First-principles data

At the r²SCAN level, ScNi2B2 (I4/mmm) (remark: the magnetic order is undecided) shows a magnetization M of 0.1 Bohr magnetons per atom.
At the GGA-PBE level, Au<sub>2</sub>NiCs<sub>4</sub>O<sub>2</sub> (I4/mmm, #139) shows a magnetization M of 0.0 Bohr magnetons per atom.
At the G0W0 with the Wannier-Mott model (from r2SCAN) level, KNbS2 (P63/mmc) shows an energy of the lowest-lying direct excitonic state at the G₀W₀+BSE level of 1.70 eV.
At the GGA-PBEsol level, Co<sub>2</sub>BaSi<sub>2</sub> (I4/mmm, #139) shows a mass density of 5.77 g/cc and a density of states at the Fermi level of 0.34 per eV per atom.
At the r²SCAN level, Sn<sub>2</sub>Au (Fm-3m, #225) shows an E<sub>f</sub> of 0.0 eV per atom. In experiments on Sn2Au (Pbca), the formation enthalpy is -10.14 kcal/mol, or -0.1466 eV/atom (298.15 K).
At the GGA-PBE level, D019 SnV<sub>3</sub> (P6<sub>3</sub>/mmc, #194) shows a mass density of 7.21 g/cc, an energy above the convex hull of competing phases of 43 meV atom⁻¹, a cohesion energy of 4.85 eV per atom and a density of states at the Fermi level of 1.37 per eV per atom.
At the HSE level, AuBa<sub>2</sub>AsF<sub>2</sub> (P6<sub>3</sub>/mmc, #194) shows an E<sub>f</sub> of -2.5 eV per atom.
At the r²SCAN level, Cd<sub>2</sub>BiAgSe<sub>4</sub> (P3m1, #156) shows an E<sub>f</sub> of -0.5 eV per atom.
According to GGA-PBE, Nb<sub>3</sub>C<sub>2</sub> (R-3m, #166) (non-spin-polarized) has an E<sub>f</sub> of -0.6 eV per atom.
According to r²SCAN, NaCl-type ReC (non-spin-polarized) has a mass density of 16.20 g/cc, a cohesion energy of 6.64 eV per atom and a density of states at the Fermi level of 0.98 per eV per atom.
At the HSE level, Np<sub>2</sub>ScO<sub>6</sub> (Immm, #71) shows a calculated energy band gap of 1.7 eV.
At the r²SCAN level, Pd<sub>2</sub>MgH (P6<sub>2</sub>22, #180) shows a calculated bandgap after full hydrogen extraction of 0.00 eV.